Computed values

formula  space group  case  method  remark  result
monoclinic zirconia  P2₁/c, no. 14  F(O)–V(O) center, charge 0, spin 1/2, on the O site with 4 Zr at a mean 2.21 Å and the O site with 3 Zr at a mean 2.09 Å, about C1 symmetry, nucleus: O with 3 Zr at 2.05 to 2.14 Å, 5.08 Å from the atom with the most spin  DD-PBE0 on HSE06 geometries  -  ¹⁷O Fermi contact term -4.66 MHz; A_dip(¹⁷O) (A∥ = A_iso + 2A_dip) -0.73 MHz; ¹⁷O quadrupolar coupling constant C_Q -0.72 MHz; atomic spin population (Voronoi partitioning) 0.006 electrons
alpha-quartz silica  P3₂21, no. 154  N(O), charge +1, spin 1, about C1 symmetry, nucleus: O with 2 Si at 1.59 to 1.63 Å, 2.57 Å from the atom with the most spin  DD-PBE0 on HSE06 geometries  HSE06, which gave the structure, may spread the hole too far  ¹⁷O Fermi contact term -10.5 MHz; A_dip(¹⁷O) (A∥ = A_iso + 2A_dip) -3.27 MHz; ¹⁷O quadrupolar coupling constant C_Q -5.16 MHz; atomic spin population (Voronoi partitioning) 0.038 electrons
monoclinic HfO2  P21/c  interstitial Au, charge 0, spin 1/2, about C1 symmetry, nucleus: O with 3 Hf at 2.12 to 2.23 Å and 1 Au at 2.26 Å, 2.26 Å from the atom with the most spin  hybrid DFT (HSE06)  this charge is never the stable one  ¹⁷O Fermi contact term -50.0 MHz; A_dip(¹⁷O) (A∥ = A_iso + 2A_dip) -31.7 MHz; ¹⁷O quadrupolar coupling constant C_Q -2.72 MHz; asymmetry of the EFG tensor 0.58; atomic spin population (Voronoi partitioning) 0.184 electrons; s contribution to the site's PAW-sphere spin magnetisation 0.007 electrons
monoclinic IGZO (InGaZnO₄)  P2/m, no. 10  V(Zn), Ga and Zn ordered in rows, charge +1, spin 1/2, about C1 symmetry, nucleus: O with 2 Ga at 1.82 to 1.99 Å and 1 Zn at 1.92 Å, 2.93 Å from the atom with the most spin  DD-PBE0 on HSE06 geometries  the state is in doubt  ¹⁷O Fermi contact term -2.96 MHz; A_dip(¹⁷O) (A∥ = A_iso + 2A_dip) -2.31 MHz; ¹⁷O quadrupolar coupling constant C_Q 3.80 MHz; atomic spin population (Voronoi partitioning) 0.011 electrons